{"compound": "threefold-coordinated Ge atom with one dangling bond and three Ge neighbours, near the interface between GeO₂ and Ge(111)", "system": "0.9 Å into the Ge from interface 2, total charge 0, reaction: Ge• + H2 → Ge-H + H", "method": "HSE", "remark": "one path at one site in one model; not checked against measurements", "ΔE_rxn (separated reactants → separated products) [eV]": 1.44}
{"compound": "•N≡Ga3 center near the interface of HfO₂ on GaN(0001)", "system": "1.1 Å into the GaN from interface 2, the N face, (000-1), of GaN against HfO2, total charge 0, reaction: N• + H2 → N-H + H", "method": "r²SCAN+rVV10", "remark": "one path at one site in one model; not checked against measurements", "ΔE_rxn (separated reactants → separated products) [eV]": 0.08}
{"compound": "near-interface Si DB (back bonds to 2 Si + 1 Ge) in nitrided SiO₂/strained Si₀.₇₅Ge₀.₂₅(110) (lattice-matched to Si)", "system": "0.9 Å into the Si0.75Ge0.25 from interface 2, total charge 0, reaction: Si• + H2 → Si-H + H", "method": "HISS", "remark": "one path at one site in one model; the same calculation in HSE06 missed its lab check", "ΔE_rxn (separated reactants → separated products) [eV]": 1.03}
{"compound": "unsaturated bond on a Ga atom bonded to three N atoms, close to the interface of Al₂O₃ on Al₀.₂₅Ga₀.₇₅N(0001)", "system": "0.9 Å into the Al0.25Ga0.75N from interface 1, the Ga face, (0001), of Al0.25Ga0.75N against Al2O3, total charge 0, reaction: Ga• + HF → Ga-F + H", "method": "r²SCAN+rVV10", "remark": "one path at one site in one model; not checked against measurements", "ΔE_rxn (separated reactants → separated products) [eV]": 0.25}
{"compound": "a Si dangling bond (backed by two Si and one O) near the interface of Al2O3 on Si(001)", "system": "0.6 Å into the Si from interface 2, the lower (001) face of Si against Al2O3, total charge 0, reaction: Si• + H2 → Si-H + H", "method": "r²SCAN+rVV10", "remark": "one path at one site in one model; the same calculation in HSE06 missed its lab check", "ΔE_rxn (separated reactants → separated products) [eV]": 1.13}
{"compound": "a Ga dangling bond (backed by three N) near the interface of SiO2 on the polar faces of Al0.25Ga0.75N", "system": "0.6 Å into the Al0.25Ga0.75N from interface 1, the metal face, (0001), of Al0.25Ga0.75N against SiO2, total charge 0, reaction: Ga• + HCl → Ga-Cl + H", "method": "LC-ωPBE", "remark": "one path at one site in one model; not checked against measurements", "ΔE_rxn (separated reactants → separated products) [eV]": -0.08}
{"compound": "SiO₂ on Si(110)", "system": "Si dangling bond (backed by three Si, a centre of the Pb family) near the interface, 0.7 Å into the Si from interface 2, total charge 0, reaction: Si• + HF → Si-F + H", "method": "r²SCAN+rVV10", "remark": "one path at one site in one model; an end point may not be fully relaxed; not checked against measurements", "ΔE_rxn (separated reactants → separated products) [eV]": 0.40}